Q: What does r2SCAN-D4//ωB97X-D3(BJ) give for the formation of the CF<sub>3</sub>CFCF<sub>2</sub>CF<sub>3</sub>⁺/F⁻ ion pair (cation rearranged) in electron collisions with free C<sub>4</sub>F<sub>10</sub> molecules (parent molecule: decafluorobutane) (remark: not checked against measurements)?
A: The reaction threshold energy from thermochemistry at 0 K is 10.95 eV.

Task: estimate the B2GP-PLYP-D3(BJ)//ωB97X-D3(BJ) result for the gas-phase DEA reaction YBr<sub>3</sub> + e⁻ → YBr<sub>2</sub> + Br⁻ (remark: not checked against measurements).
Answer: reaction threshold energy from thermochemistry at 0 K 1.36 eV

Q: What does PBE0-D3(BJ)//ωB97X-D3(BJ) give for the gas-phase DEA reaction GeH<sub>2</sub>FCl + e⁻ → GeH<sub>2</sub>Cl + F⁻ (remark: not checked against measurements)?
A: The reaction threshold energy from thermochemistry at 0 K is 1.99 eV.

Task: estimate the r2SCAN-D4//ωB97X-D3(BJ) result for the gas-phase dissociative ionization e⁻ + SnF4(NHMe2) → SnF4 + HNMe2⁺ + 2 e⁻ (remark: not checked against measurements).
Answer: reaction threshold energy from thermochemistry at 0 K 9.43 eV